DFT results

## amorphous Si$_3$N$_4$ surface with 4.3 NH$_2$ and 4.3 NH groups per nm², Br atom (bonded to Hf; one of 4 alike) of intact adsorbed HfBr4, at a coverage of 0.86/nm²
PBEsol ΔSCF on r2SCAN+rVV10 geometries results
remark: its lab check passed, but had no case like this; one small patch, and a learned potential made the glass; the surface is metastable, as it has a lower form; at best metastable, as a reacted form is lower
Br 3d5/2 core-level binding energy (CLBE, from the surface's pre-adsorption vacuum level, aligned to one measured peak): 72.70 eV

## adsorbate-free Al(111), Br atom (bonded to Al of the surface) of reacted HBr (split into Br (on Al) and H (on Al)), at a coverage of 0.91/nm²
PBEsol ΔSCF on r2SCAN+rVV10 geometries results
remark: its lab check passed, but had no case like this; other products may be lower
Br 3d5/2 core-level binding energy relative to E$_F$ (calibrated against one experimental peak): 68.49 eV

## a-HfO$_2$ functionalized with OH at 6.7 groups/nm², Br atom (no bond to the surface; accepting 5 H bonds from O) of reacted HBr (split into Br (with no bond to the surface) and H (on O)), at a coverage of 0.84/nm²
r2SCAN ΔSCF on r2SCAN+rVV10 geometries results
remark: its lab check passed, but had no case like this; one small patch, and a learned potential made the glass; other products may be lower
Br 3d5/2 core-level binding energy (CLBE, from the surface's pre-adsorption vacuum level, aligned to one measured peak): 72.59 eV

## gaseous hafnium tetrabromide (HfBr4), Br atom (bonded to Hf; one of 4 alike), free gas-phase molecule
RPBE ΔSCF on r2SCAN+rVV10 geometries results
remark: its lab check passed, but lacked some of these elements
Br 3d5/2 CEBE (vs. vacuum, calibrated to one measured line): 76.09 eV
E$_B$(Br 3d5/2) − E$_B$(Br 3d5/2, Br bonded to H in HBr gas): -1.27 eV

## clean NiAl(110), Br atom (in Br3Si; bonded to Si; one of 2 alike) of reacted SiBr4 (split into Br3Si (on Al and Ni) and Br (on Al and Ni)), at a coverage of 1.08/nm²
r2SCAN ΔSCF on r2SCAN+rVV10 geometries results
remark: its lab check passed, but had no case like this; other products may be lower
Br 3d5/2 core-level binding energy relative to E$_F$ (calibrated against one experimental peak): 69.26 eV

## bare Ru(0001), Br atom (bonded to Hf, and to Ru of the surface; one of 2 alike) of intact adsorbed HfBr4, coverage 0.99 per nm²
RPBE ΔSCF on r2SCAN+rVV10 geometries results
remark: its lab check passed, but had no case like this
Br 3d5/2 core-level binding energy relative to E$_F$ (calibrated against one experimental peak): 69.31 eV

## adsorbate-free W(110), Br atom (bonded to Hf, and to W of the surface; one of 2 alike) of intact adsorbed HfBr4, at a coverage of 0.88/nm²
RPBE ΔSCF on r2SCAN+rVV10 geometries results
remark: its lab check passed, but had no case like this; at best metastable, as a reacted form is lower
Br 3d5/2 core-level binding energy relative to E$_F$ (calibrated against one experimental peak): 69.30 eV

## bare RuAl(110), Br atom (bonded to 2 Ru of the surface) of adsorbed atomic Br, coverage 1.00 per nm²
r2SCAN ΔSCF on r2SCAN+rVV10 geometries results
remark: its lab check passed, but had no case like this
Br 3d5/2 core-level binding energy relative to E$_F$ (calibrated against one experimental peak): 68.87 eV

## hydroxylated α-Al$_2$O$_3$(0001) surface with 15.3 bridging OH groups per nm², Br atom (in Br3Hf; bonded to Hf; accepting an H bond from O; Br-Hf 2.61 Å) of the adsorbed product of the step O-H* + HfBr4 → O-HfBr3* + HBr, at a coverage of 0.73/nm²
r2SCAN ΔSCF on r2SCAN+rVV10 geometries results
remark: its lab check passed, but had no case like this; the product may have lower forms
Br 3d5/2 core-level binding energy (CLBE, from the surface's pre-adsorption vacuum level, aligned to one measured peak): 72.69 eV

## bare Mo(110), Br atom (bonded to H, and to 2 Mo of the surface) of intact adsorbed HBr, coverage 0.89 per nm²
PBEsol ΔSCF on r2SCAN+rVV10 geometries results
remark: at best metastable, as a reacted form is lower
Br 3d5/2 core-level binding energy relative to E$_F$ (calibrated against one experimental peak): 70.96 eV

## (111) surface of iridium with 25% of its fcc hollows occupied by oxygen in a 2×2 superstructure, Br atom (bonded to Br) of intact adsorbed Br2, at a coverage of 0.98/nm²
RPBE ΔSCF on r2SCAN+rVV10 geometries results
remark: at best metastable, as a reacted form is lower
Br 3d5/2 core-level binding energy relative to E$_F$ (calibrated against one experimental peak): 66.96 eV

## gaseous tantalum pentabromide (TaBr5), Br atom (bonded to Ta; Br-Ta 2.42 Å; one of 3 alike), isolated molecule
r2SCAN ΔSCF on r2SCAN+rVV10 geometries results
remark: its lab check passed, but lacked some of these elements
Br 3d5/2 CEBE (vs. vacuum, calibrated to one measured line): 76.17 eV
E$_B$(Br 3d5/2) − E$_B$(Br 3d5/2, Br bonded to H in HBr gas): -1.19 eV
initial-state contribution to the Br 3d5/2 core-level shift relative to Br bonded to H in gas-phase HBr: 0.41 eV
final-state effect on the Br 3d5/2 core-electron binding energy shift from Br bonded to H in gaseous HBr: -1.60 eV

## clean Si(100)-p(2×2) with buckled dimers, Br atom (bonded to Si of the surface) of reacted SiBr4 (split into Br3Si (on Si) and Br (on Si)), at a coverage of 0.85/nm²
HSE06 ΔSCF on r2SCAN+rVV10 geometries results
remark: its lab check passed, but had no case like this; other products may be lower
Br 3d5/2 core-level binding energy (CLBE, from the surface's pre-adsorption vacuum level, aligned to one measured peak): 74.12 eV

## gaseous germanium tetrabromide (GeBr4), Br atom (bonded to Ge; one of 4 alike), isolated molecule
RPBE ΔSCF on r2SCAN+rVV10 geometries results
Br 3d5/2 CEBE (vs. vacuum, calibrated to one measured line): 76.30 eV
E$_B$(Br 3d5/2) − E$_B$(Br 3d5/2, Br bonded to H in HBr gas): -1.06 eV

## OH-terminated α-cristobalite SiO$_2$(101) bearing 4.9 single Si–OH groups per square nanometer, Br atom (bonded to Zr; one of 4 alike) of intact adsorbed ZrBr4, at a coverage of 0.61/nm²
r2SCAN ΔSCF on r2SCAN+rVV10 geometries results
remark: its lab check passed, but had no case like this
Br 3d5/2 core-level binding energy (CLBE, from the surface's pre-adsorption vacuum level, aligned to one measured peak): 74.63 eV

## adsorbate-free Cu(111), Br atom (bonded to 3 Cu of the surface; one of 2 alike) of reacted Br2 (split into 2 × Br (on Cu)), at a coverage of 1.14/nm²
PBEsol ΔSCF on r2SCAN+rVV10 geometries results
remark: other products may be lower
Br 3d5/2 core-level binding energy relative to E$_F$ (calibrated against one experimental peak): 68.78 eV